| compound | space group | theory | remark | result |
|---|---|---|---|---|
| Ba3Sr3P3I2Cl | Cm | DFT-r2SCAN | - | mean distance from Cl to its 6 nearest neighbours 3.497 Å; mean distance from I to its 6 nearest neighbours 3.567 Å |
| AlZn<sub>2</sub>Au<sub>3</sub> | No. 65 | RPA@r2SCAN | - | formation energy -0.27 eV/atom |
| Hg<sub>3</sub>CaF<sub>8</sub> | No. 221 | mBJ | - | mean electron effective mass 0.60 m_e |
| MoHf<sub>3</sub>C<sub>2</sub>Si<sub>2</sub> | No. 156 | DFT-PBEsol | - | formation energy -0.72 eV/atom |
| TaOCl2Br | C2/m | DFT (LDA) | - | calculated smallest direct gap 2.655 eV |
| Zr<sub>2</sub>CdN | No. 160 | rSCAN | - | density of states within about 0.2 eV of the Fermi level 0.477 states/eV per atom; mean Fermi velocity 3.925 10⁵ m/s |
| BaBiAsB2O7 | R3 | MS-PBEl | - | formation energy -2.02 eV/atom |
| Zn<sub>6</sub>Se<sub>2</sub>TeS<sub>3</sub> | No. 1 | Stillinger-Weber (force field) | - | volume 22.4 Å³/atom |
| AgCuCdSiSe4 | I-4 | HLE16 | - | mean electronic relative permittivity 5.787; long-wavelength refractive index (mean over directions) 2.406 |
| In<sub>2</sub>ZrY<sub>2</sub> | No. 71 | SevenNet-l3i5 (machine-learned potential) | doubtful: it relaxed to a cell whose proportions differ from the given one's by over 8% | formation energy -0.31 eV/atom |
| Nb<sub>2</sub>Ta<sub>2</sub>V | No. 2 | DFT-r2SCAN | - | volume 17.1 Å³/atom |
| TiNbTa | No. 74 | DFT-r2SCAN | - | volume 17.7 Å³/atom |